First-principles data

A 2D sheet of CaOCl in C2/m (1L nanosheet) was studied in r²SCAN+D3(BJ)-ATM, where its E_vac − E_VBM equals 7.71 eV.

Within DFT-PBEsol, the (110) surface of Pb2Ti3O8 in C2/m (5.3 Å film) is found to have an E_vac − E_VBM of 5.62 eV.

A neutral Se vacancy defect (3-fold site) in ThLi₂Cs₂Se₄ in C2/m (simulation box of 27 atoms) was studied in hybrid DFT (HSE06), where its calculated width of the largest electronic gap close to E_F equals 2.075 eV, its calculated occupied-unoccupied gap equals 0.460 eV, its total spin moment per cell equals 0.000 Bohr magnetons and its maximum site-projected spin moment equals 0.044 Bohr magnetons.

The (100) surface of Zn₃Cd₂S₄Se in I-4m2 (film thickness 3.9 Å) was studied in N12, where its E_vac − E_VBM equals 5.70 eV.

Within r²SCAN+D3(BJ), GaTi₂C MAX phase is found to have a density of states within about 0.4 eV of the Fermi energy of 0.353 states/eV per atom.

Sn₂RhCo₃Sc₂ in Fmmm was studied in MACE-MPA-0 (machine-learned potential), where its bulk modulus equals 119 GPa.

A K-for-Sr substitution in SrCsCO₃F in Amm2 (substituted fraction x = 1/4) was studied in TASK, where its total spin moment per cell equals 0.998 Bohr magnetons and its maximum site-projected spin moment equals 0.114 Bohr magnetons.

GaCuMn in P-6m2 was studied in AM05, where its density of states within about 0.2 eV of the Fermi energy equals 0.508 states/eV per atom, its average electron speed at the Fermi level equals 4.390 10⁵ m/s, its spin polarization P close to the Fermi level equals -25.46 % and its maximum site-projected spin moment equals 2.846 Bohr magnetons.

Within r²SCAN+rVV10, the (10-10) surface of RhNiF₆ in R-3 (film thickness 4.3 Å) is found to have a CBM depth below vacuum of 7.74 eV.

The (11-20) surface of Sn₂Cu₂Pd in P-6m2 (film thickness 8.8 Å) was studied in DFT (r2SCAN), where its calculated band-gap energy equals 0.00 eV.

ReCs₃O₄ in I-42m was studied in DFT-PBEsol, where its c13 equals 21.69 GPa, its c33 equals 25.28 GPa, its c44 equals 11.24 GPa, its Poisson's ratio (Voigt–Reuss–Hill average) equals 0.329, its polycrystalline longitudinal elastic wave velocity v_l equals 2.728 km/s and its S-wave velocity of the polycrystalline material equals 1.376 km/s.

The (110) surface of Ni₅PdFe₄ in Pmmm (film thickness 6.1 Å) was studied in hybrid DFT (HSE06), where its total magnetic moment per atom equals 1.69 μB per atom.

Within hybrid DFT (HSE06), the (001) surface of NbSi in P2₁3 (film thickness 7.5 Å) is found to have a WF of 3.98 eV.

Ga4B2As5Sb in P3m1 was studied in PET-OMat-S (machine-learned potential), where its formation enthalpy equals 0.03 eV per atom.

Within hybrid DFT (HSE06), neutral interstitial Si in PtZrSi₂ in P2₁/m (vs. pure elements, 32 atoms/cell) (remark: doubtful: it includes the strain energy of another functional's geometry) is found to have an energy of formation of 3.76 eV.

AlGeS₃ in P-31m was studied in PBEsol+D3(BJ) (remark: doubtful: it includes the strain energy of another functional's geometry), where its formation enthalpy equals -0.80 eV per atom.

Within DFT (r2SCAN), a neutral Ni vacancy defect in NiPt₃ in P-6m2 (simulation box of 36 atoms) is found to have an average outward relaxation of the first-neighbor shell around the defect of -0.025 Å and a maximum host-atom displacement of 0.034 Å.

Within DFT (LDA), Ir₈RhTi₃ in P2/m (remark: doubtful: it includes the strain energy of another functional's geometry) is found to have a formation enthalpy of -0.72 eV per atom.

The (10-10) surface of SnPd₂Ca in P6₃/mmc (film thickness 11.8 Å) was studied in HSE12, where its calculated band-gap energy equals 0.00 eV.

The (100) surface of Ga₂Au₅Ge₂ in C2/m (film thickness 10.7 Å) was studied in BEEF-vdW (remark: doubtful: it includes the strain energy of another functional's geometry), where its surface energy γ equals 0.48 J m-2.

Al₂Ga₂As₃Sb in Cm was studied in DFT (r2SCAN), where its calculated width of the largest electronic gap close to E_F equals 0.439 eV and its calculated occupied-unoccupied gap equals 0.439 eV.

Within rVV10, a neutral S vacancy defect (site 2 of 4) in VWTa₂S₈ in Imm2 (simulation box of 24 atoms) is found to have a density of states within about 0.4 eV of the Fermi energy of 0.571 states/eV per atom.

Within DFT (r2SCAN), the (311) surface of L12 TiPd3 in Pm-3m (3.5 Å film) is found to have an average distance from each atom to its closest neighbor of 2.499 Å, a film thickness (nucleus to nucleus) of 2.544 Å and a shortest interatomic distance of 2.431 Å.

Ca substituting for Sc in LiSc2RuO6 in P21/c (1 in 8) was studied in HSEsol (remark: not the ground state; doubtful), where its calculated width of the largest electronic gap close to E_F equals 0.968 eV.